DFT results

clean (101)-oriented anatase-type TiO2 surface, F atom (bonded to Ti of the surface; F-surface Ti 1.81 Å) of reacted NF3 (split into NO (with O from the slab, with no bond to the surface) and 3 × F (on Ti)), 0.86 nm⁻² coverage / r²SCAN ΔSCF on r²SCAN+rVV10 geometries (remark: its lab check passed, but had no case like this; other products may be lower) / F 1s binding energy (referenced to the vacuum level of the adsorbate-free surface, calibrated to one measured line) 689.49 eV
dimerized Si(100) (2×1) fully covered by OH/H pairs, one per dimer, with the OH groups in line along one side of the row, F atom (in a molecule with no bond to the surface; bonded to H; accepting an H bond from O, donating an H bond to O) of intact adsorbed HF, 0.85 nm⁻² coverage / HSE06 ΔSCF on r²SCAN+rVV10 geometries (remark: the surface is metastable, as it has a lower form) / F 1s binding energy (referenced to the vacuum level of the adsorbate-free surface, calibrated to one measured line) 690.87 eV
Si0.5Ge0.5(100), with OH on each dimer's Si and H on its Ge, on alternate sides of the row, F atom (in F4S, which has no bond to the surface; bonded to S; accepting an H bond from O; one of 2 alike) of reacted SF6 (split into F4S (with no bond to the surface) and 2 × F (on Si)), coverage 0.82 per nm² / PBEsol ΔSCF on r²SCAN+rVV10 geometries (remark: its lab check passed, but had no case like this; one random arrangement of the alloy; other products may be lower; less sure, as electrons probably drifted into a level that the hole pulls down) / F 1s binding energy (referenced to the vacuum level of the adsorbate-free surface, calibrated to one measured line) 689.97 eV
amorphous InGaZnO4 capped with amorphous Al2O3, added F atom (bonded to 2 Al at 1.82 to 1.88 Å with an angle of 166°; 2.9 Å into the amorphous Al2O3 from the interface) at an O vacancy with added 2 F (charge 0; 2.3 Å into the amorphous Al2O3 from the interface) in a stack / r²SCAN ΔSCF on HSE06 geometries (remark: atoms' shifts narrowly missed their lab check; one small model of the interface) / core-level F 1s binding energy (on a scale that puts the mean O 1s line of the amorphous Al2O3 at 531 eV, calibrated to one measured line of each element) 686.04 eV
bare (001) surface of monoclinic HfO2, F atom (bonded to Mo; F-Mo 1.84 Å) of intact adsorbed MoF6, 0.95 nm⁻² coverage / r²SCAN ΔSCF on r²SCAN+rVV10 geometries (remark: its lab check passed, but had no case like this; the surface is metastable, as it has a lower form; partly dissociated, with a bond stretched by over 18%; at best metastable, as a reacted form is lower; a bond of the surface opens; less sure, as electrons probably drifted into a level that the hole pulls down) / F 1s binding energy (referenced to the vacuum level of the adsorbate-free surface, calibrated to one measured line) 690.58 eV
SiO2/Si0.75Ge0.25(110) strained to Si, added F atom (bonded to 1 Si at 1.61 Å; 0.3 Å into the amorphous SiO2 from the interface) at a Si dangling bond (backed by two Si and one Ge) with added F (charge 0; 0.3 Å into the Si0.75Ge0.25 from the interface) in a stack / r²SCAN ΔSCF on HSE06 geometries (remark: atoms' shifts narrowly missed their lab check; one small model of the interface) / F 1s BE referenced to the Si0.75Ge0.25 VBM (calibrated to a single experimental peak) 685.20 eV
bare GaN (10-10) substrate, F atom (in F3S; bonded to S; F-S 1.56 Å; one of 2 alike) of reacted SF6 (split into F3S (on N), F (on N) and 2 × F (on Ga)), 1.01 nm⁻² coverage / r²SCAN ΔSCF on r²SCAN+rVV10 geometries (remark: its lab check passed, but had no case like this; other products may be lower; less sure, as electrons probably drifted into a level that the hole pulls down) / F 1s binding energy (referenced to the vacuum level of the adsorbate-free surface, calibrated to one measured line) 692.19 eV
α-cristobalite SiO2(101) with 4.9 Q³ silanols/nm², F atom (in CH3F4W; bonded to W; accepting an H bond from O; one of 4 alike) of the adsorbed product of the step O-WF5* + AlMe3 → O-WMeF4* + AlMe2F (earlier: WF6 binds at O-H and loses F as HF), 0.61 nm⁻² coverage / PBEsol ΔSCF on r²SCAN+rVV10 geometries (remark: its lab check passed, but had no case like this; the product may have lower forms) / F 1s binding energy (referenced to the vacuum level of the adsorbate-free surface, calibrated to one measured line) 691.25 eV